Compound  Space group  Case  Theory  Remark  Result
BaCa2V2O8  R-3  holes  HSE06+SOC  The holes are so heavy that they may hop rather than move in bands, which the calculation assumes  thermopower at 900 K for a doping level of 1e+18 cm⁻³ 900 uV/K; thermopower at 900 K for a doping level of 1e+19 cm⁻³ 702 uV/K; thermopower at 900 K for a doping level of 1e+20 cm⁻³ 504 uV/K; thermopower at 900 K for a doping level of 1e+21 cm⁻³ 305 uV/K
CrSbSe3 (chromium antimony triselenide)  No. 11  -  r²SCAN+rVV10  -  average frequency weighted by the Cr partial VDOS 209 cm^-1; average frequency weighted by the Sb partial VDOS 116 cm^-1; average frequency weighted by the Se partial VDOS 138 cm^-1
CuAlZrS4  No. 74  p-type carriers  r²SCAN+SOC  The undoped crystal's own electrons and holes change the coefficient by 10 μV/K or more up to 10¹⁸ per cm³ at 300 K, up to 10¹⁹ at 600 K and up to 10²⁰ at 900 K, and the second set's often at heavier doping and lower temperature too. Those values, of which some even have their sign reversed, hang on the gap, and on giving electrons and holes the same relaxation time. r2SCAN usually makes a gap too narrow. HSE06 gives these bands a gap of 0.86 eV  thermopower at 900 K for a doping level of 1e+18 cm⁻³ -41 uV/K; thermopower at 900 K for a doping level of 1e+19 cm⁻³ 11 uV/K; thermopower at 900 K for a doping level of 1e+20 cm⁻³ 252 uV/K; thermopower at 900 K for a doping level of 1e+21 cm⁻³ 137 uV/K
Ba3PdAl10O20  C2/m  -  r2SCAN  -  optical permittivity ε_opt 3.29; lattice contribution to the static dielectric constant 6.70; index of refraction 1.81; linear birefringence 0.063; normal-incidence reflectance below the band gap 0.084; αe 43.7 Å³ per formula unit
NiAu2GaO6  C2/c  at 600 K  r²SCAN+U  -  κL 5.7 W m-1 K-1; isotopically pure lattice thermal conductivity 5.7 W m-1 K-1; lattice thermal conductivity κL for 100 nm grains 4.1 W m-1 K-1; lattice heat diffusivity 1.7 mm²/s; CV per unit volume 3.39 MJ/(m³ K); specific-heat-weighted anharmonic phonon linewidth in percent of frequency 3.4
1T-TiS2  P-3m1  holes  r²SCAN+SOC  The undoped crystal's own electrons and holes change the coefficient by 10 μV/K or more up to 10¹⁹ per cm³ at 300 K, up to 10²⁰ at 600 K and up to 10²⁰ at 900 K, and the second set's often at heavier doping and lower temperature too. Those values hang on the gap, and on giving electrons and holes the same relaxation time. r2SCAN usually makes a gap too narrow. HSE06 gives these bands a gap of 0.57 eV  thermopower at 300 K for a doping level of 1e+18 cm⁻³ 132 uV/K; thermopower at 300 K for a doping level of 1e+19 cm⁻³ 211 uV/K; thermopower at 300 K for a doping level of 1e+20 cm⁻³ 125 uV/K; thermopower at 300 K for a doping level of 1e+21 cm⁻³ 43 uV/K
Ba2Bi2O5  No. 123  conduction electrons  r²SCAN+SOC  The undoped crystal's own electrons and holes change the coefficient by 10 μV/K or more up to 10²⁰ per cm³ at 300 K, up to 10²⁰ at 600 K and up to 10²¹ at 900 K, and the second set's often at heavier doping and lower temperature too. Those values hang on the overlap, and on giving electrons and holes the same relaxation time. r2SCAN can close a real gap. HSE06 gives these bands no gap  maximum PF/τ at 300 K 2.4 ×10¹⁰ W/(m K² s); maximum PF/τ at 600 K 8.3 ×10¹⁰ W/(m K² s); maximum PF/τ at 900 K 16 ×10¹⁰ W/(m K² s)
Rb2CO3  P21/c  -  r2SCAN  -  specific isochoric heat capacity cv at T = 298 K 0.471 J g⁻¹ K⁻¹